Calculated properties

formula & case & theory & remark & result \\
\hline
SiH4 adsorbate on a clean InP(110) substrate & intact molecule, surface coverage 0.68 nm^-2 & RPBE-D3//r2SCAN+rVV10 & the same calculation in r2SCAN+rVV10 missed its lab check & adsorption energy, defined as E(adsorbate/surface) − E(surface) − E(free adsorbate) -0.26 eV \\
atomic O adsorbed on β-Si3N4(10-10) with 4.5 NH2 and 4.5 NH per nm² & coverage 0.76 per nm² & ωB97M-V//r2SCAN+rVV10 & not checked against measurements; at best metastable, as a reacted form is lower in r2SCAN+rVV10; a bond of the surface opens & adsorption energy, defined as E(adsorbate/surface) − E(surface) − E(free adsorbate) -2.82 eV; adsorption energy using one-half the total energy of free O2 as the zero -0.14 eV \\
NH adsorbate on a hydroxylated TiO2(001) anatase surface with a terminal OH coverage of 4.7 per nm² & intact molecule, surface coverage 0.78 nm^-2 & rev-vdW-DF2//r2SCAN+rVV10 & not checked against measurements; the real surface's reconstruction is left out; at best metastable, as a reacted form is lower in r2SCAN+rVV10 & adsorption energy, defined as E(adsorbate/surface) − E(surface) − E(free adsorbate) -1.89 eV \\
atomic N adsorbed on fluorinated monoclinic HfO2(001), with 7.6 bridging F per nm² & coverage 0.95 per nm² & ωB97M-V//r2SCAN+rVV10 & not checked against measurements; one of several forms of this termination; the surface is metastable, as it has a lower form; a bond of the surface opens & adsorption energy, defined as E(adsorbate/surface) − E(surface) − E(free adsorbate) -1.39 eV; adsorption energy using one-half the total energy of free N2 as the zero 3.62 eV \\
ZnEt2 adsorbed on α-cristobalite SiO2(101) with 2.4 OSiMe3 and 2.4 OH per nm² & intact molecule, surface coverage 0.61 nm^-2 & RPBE-D3//r2SCAN+rVV10 & not checked against measurements; distant slab atoms move, so it may depend on the cell's size; one of several forms of this termination & adsorption energy, defined as E(adsorbate/surface) − E(surface) − E(free adsorbate) -0.74 eV \\
Hf(OtBu)4 adsorbed on bare β-Mo2N(001) & intact molecule, surface coverage 0.69 nm^-2 & rev-vdW-DF2 & the same calculation in r2SCAN+rVV10 missed its lab check; the surface is metastable, as it has a lower form & adsorption energy, defined as E(adsorbate/surface) − E(surface) − E(free adsorbate) -3.71 eV \\
Ti(OiPr)4 adsorbed on bare bixbyite Y2O3(111) & intact molecule, surface coverage 0.52 nm^-2 & HSE06-D3//r2SCAN+rVV10 & not checked against measurements & adsorption energy, defined as E(adsorbate/surface) − E(surface) − E(free adsorbate) -4.03 eV \\
Co(acac)2 adsorbed on Al/Co-terminated CoAl(110) & acac: acetylacetonate & optB88-vdW//rev-vdW-DF2 & the same calculation in rev-vdW-DF2 missed its lab check & energy of adsorption (negative = exothermic) -2.57 eV; energy of formation from Co(s), CH4(g), H2O(g) and H2(g) 8.38 eV \\
PH3 adsorbate on the clean (111) surface of nickel & intact molecule, surface coverage 1.20 nm^-2 & RPBE & the same calculation in r2SCAN+rVV10 missed its lab check; at best metastable, as a reacted form is lower in r2SCAN+rVV10 & adsorption energy, defined as E(adsorbate/surface) − E(surface) − E(free adsorbate) -0.83 eV \\
CF3COOH adsorbed on the clean Si-Co-Si-terminated CoSi2(111) surface & intact molecule, surface coverage 0.91 nm^-2 & r2SCAN+rVV10 & not checked against measurements; distant slab atoms move, so it may depend on the cell's size; at best metastable, as a reacted form is lower in r2SCAN+rVV10 & adsorption energy, defined as E(adsorbate/surface) − E(surface) − E(free adsorbate) -1.20 eV \\
H2S on a fluorinated bixbyite In2O3(111) slab with 10.1 surface F per nm² & intact molecule, surface coverage 0.56 nm^-2 & rev-vdW-DF2//r2SCAN+rVV10 & not checked against measurements; one of several forms of this termination; a bond of the surface opens & adsorption energy, defined as E(adsorbate/surface) − E(surface) − E(free adsorbate) -1.04 eV \\
SiCl4* on Rh(211) & - & r2SCAN+rVV10//rev-vdW-DF2 & the same calculation in rev-vdW-DF2 missed its lab check; the slab's lower magnetic state isn't used & energy of adsorption (negative = exothermic) -1.10 eV; ΔE_form with HCl, SiH4 and H2 gases as the energy reference -4.42 eV \\
O2/r-SnO2(110) (clean) & intact molecule, surface coverage 0.78 nm^-2 & r2SCAN+rVV10 & not checked against measurements; depends on the slab's thickness & adsorption energy, defined as E(adsorbate/surface) − E(surface) − E(free adsorbate) -0.34 eV \\
Ru(acac)2(CO)2 adsorbed on Ru(0001) precovered with 12.6 Si per nm² & 1.59 nm² cell, acac: acetylacetonate & rev-vdW-DF2 & this method missed its lab check on clean surfaces; the surface itself rearranges; an adsorbed state may be short-lived; the layer has a lower arrangement that the search missed; the search may have missed a lower arrangement of the layer & energy of adsorption (negative = exothermic) -0.73 eV \\
Al(CH3)I2 adsorbed on Mo(111) & - & RPBE//rev-vdW-DF2 & the same calculation in rev-vdW-DF2 missed its lab check & energy of adsorption (negative = exothermic) -2.79 eV; energy of formation from Al(s), CH4(g), HI(g) and H2(g) -4.03 eV \\
SiMe3(NMe2) adsorbed on bare In0.5Ga0.5As(110) & intact molecule, surface coverage 0.69 nm^-2 & rev-vdW-DF2//r2SCAN+rVV10 & the same calculation in r2SCAN+rVV10 missed its lab check; the alloy is an ordered stand-in & adsorption energy, defined as E(adsorbate/surface) − E(surface) − E(free adsorbate) -0.90 eV \\